DFT results

According to r²SCAN ΔSCF on HSE06 geometries, a Si atom (bonded to 1 O at 1.66 Å and 3 Si at 2.35 to 2.39 Å; 5.2 Å from the defect's centre; 1.0 Å into the Si from the interface) at interstitial H (charge -1; 1.3 Å into the amorphous SiO2 from the interface) in a stack of SiO$_2$ on (110)-oriented Si (remark: atoms' shifts narrowly missed their lab check; one small model of the interface; the frozen core made Si's shifts 12% too large in test molecules) has a core-level Si 2p binding-energy shift (relative to the mean line inside the Si without the defect) of 0.60 eV.
At the PBEsol ΔSCF on HSE06 geometries level, a Si atom (bonded to 1 F at 1.57 Å and 3 O at 1.60 to 1.61 Å; bonded to the added F; 5.6 Å into the amorphous SiO2 from the other interface) at an O vacancy with added F (charge +1; 5.7 Å into the amorphous SiO2 from the interface) in a stack of amorphous InGaZnO$_4$ with an amorphous SiO$_2$ overlayer (remark: atoms' shifts narrowly missed their lab check; one small model of the interface; the frozen core made Si's shifts 12% too large in test molecules) shows a core-level Si 2p binding-energy shift (relative to the same atom without the defect) of 0.45 eV, an initial-state part of the Si 2p shift (relative to the same atom without the defect) of 0.27 eV and a final-state (screening) part of the Si 2p shift (relative to the same atom without the defect) of 0.18 eV.
According to HSE06 ΔSCF on r²SCAN geometries, a pair made of substitutional Mg on the B site and substitutional Si on the B site in h-BN (at the measured lattice, charge 0, atom: Si with 4 N at 1.61 to 2.00 Å, part of the defect) (remark: such values missed their lab check; the frozen core may make Si's shifts 10 to 20% too large) has a core-level Si 2p binding-energy shift (relative to Si on B's site at charge +1) of -1.49 eV.
At the PBEsol ΔSCF on HSE06 geometries level, a Si atom (bonded to 4 O at 1.59 to 1.67 Å; 2.2 Å from the defect's centre; 1.0 Å into the amorphous SiO2 from the interface) at interstitial H (charge +1; 0.1 Å into the amorphous SiO2 from the interface) in a stack of amorphous SiO$_2$ with an amorphous HfO$_2$ overlayer (remark: atoms' shifts narrowly missed their lab check; one small model of the interface; the frozen core made Si's shifts 12% too large in test molecules) shows a core-level Si 2p binding-energy shift (relative to the mean line inside the amorphous SiO2 without the defect) of 0.54 eV, an initial-state part of the Si 2p shift (relative to the mean line inside the amorphous SiO2 without the defect) of 0.89 eV and a final-state (screening) part of the Si 2p shift (relative to the mean line inside the amorphous SiO2 without the defect) of -0.35 eV.